Calculations on Ti substituting for Ga in VGaO3 in P63/mmc (1 in 8) with r2SCAN yield a lattice constant a of 3.223 angstrom, a lattice parameter c of 11.58 angstrom, an avg. dopant–NN distance (5 neighbors) of 1.878 angstrom and a per-atom volume change ΔV/V0 of 0.657 %.